Calculated properties

Task: estimate the DFT-r2SCAN result for a (100)-oriented CdZn$_2$S$_3$ surface [Imm2] (9.7 Å film).
Answer: electron affinity 3.73 eV

Q: What does DFT-PBEsol give for a (010)-oriented In$_3$AlN$_3$P surface [Cm] (10.7 Å film)?
A: The electron affinity is 4.15 eV.

Task: estimate the vdW-DF3-opt2 result for a (001)-oriented Cs$_2$CaF$_4$ surface [I4/mmm] (14.7 Å film).
Answer: electron affinity 1.20 eV

Task: estimate the DFT-r2SCAN result for a (100)-oriented ordered In$_{0.2}$Al$_{0.8}$P surface [I$\bar{4}$] (13.1 Å film).
Answer: electron affinity 4.31 eV

Q: What does HSE06+D3 give for a sheet of Pt3TeS4Se [R3] (1 layer) (remark: doubtful)?
A: The electron affinity is 3.74 eV.

Task: estimate the DFT-HSE06 result for a (010)-oriented AgCoF$_4$ surface [Cmmm] (14.5 Å film) (remark: not the ground state).
Answer: electron affinity 5.92 eV

Task: estimate the DFT-r2SCAN result for the (11-20) surface of Pb2CdSeTe2 [P3m1] (6.6 Å film).
Answer: electron affinity 4.12 eV

Task: estimate the GAM result for the (001) surface of BaTiO3 [C2/m] (18.1 Å film).
Answer: electron affinity 2.69 eV
Experiment gives BaTiO3 (P4mm) an electron affinity of 3.82 eV.

Q: What does DFT-HSE06 give for a (10$\bar{1}$0)-oriented MgAgCl$_3$ surface [P$\bar{3}$1m] (5.7 Å film)?
A: The electron affinity is 3.51 eV.

Task: estimate the rMGGAC result for a film, in (001) orientation, of Ca$_2$CdO$_3$ (about 10 Å thick ({110} on the underlying cubic axes)).
Answer: electron affinity 1.24 eV

Task: estimate the DFT (LDA) result for a (010)-oriented Li$_5$ReN$_4$ surface [Pmmn] (13.4 Å film).
Answer: electron affinity 1.87 eV

Q: What does DFT-HSE06 give for the (110) surface of SrHN [I4mm] (15.9 Å film)?
A: The electron affinity is 0.98 eV.

Task: estimate the DFT-PBEsol result for a (100)-oriented CsLi$_2$Sb surface [Pmmn] (14.3 Å film).
Answer: electron affinity 2.43 eV

Task: estimate the DFT (LDA) result for the (11-20) surface of wurtzite AlP [P63mc] (15.4 Å film).
Answer: electron affinity 4.03 eV

Q: What does r2SCAN+D3(BJ) give for a 2D sheet of InAlS$_3$ [Cmc2$_1$] (2 layers)?
A: The electron affinity is 4.49 eV.

Q: What does MS-PBEl give for a sheet of La2SeF2Cl2 [R-3m] (1 layer)?
A: The electron affinity is 3.70 eV.